Calculated properties

TaSnS2Se2 (Pm, #6), P at the S position (P_S) (next to 2 Sn and 1 Ta), 1-in-8 replacement | PBE+D3(BJ) | energy of substitution 1.57 eV
Ga3Al2P3As2 (Cm) | GGA-PBEsol | a 6.782 Å | cell length b 3.915 Å | lattice constant c 16.14 Å
Co2ZrSi2 (I4/mmm, #139), (100) facet, slab thickness = 3.7 Å | GGA-PBEsol | calculated band gap Eg 0.00 eV
ordered Sn0.5Ge0.5O2 (P-421m, #113), (100) facet, slab thickness = 9.2 Å | LDA | CBM depth below vacuum 6.54 eV
gamma-CuI (F-43m), (110) surface, 10.6 Å film | GGA-PBEsol | CBM depth below vacuum 3.11 eV [observed: CuI (F-43m): electron affinity = 3 eV]
TiGeO4 (Cmmm), (010) surface, 9.6 Å film | HSE | calculated Eg (direct) 2.309 eV
niobium mononitride (I41md, #109), (110) facet, slab thickness = 7.2 Å | GGA-PBE | surface energy 2.72 J/m²
ordered GaSe0.5S0.5 (R3m, #160), Te at the S position (Te_S), 1-in-7 replacement | PBE+D3(BJ) | calculated largest eigenvalue gap in the neighborhood of the Fermi level 1.059 eV | calculated HOMO-LUMO energy gap ΔEHL 1.059 eV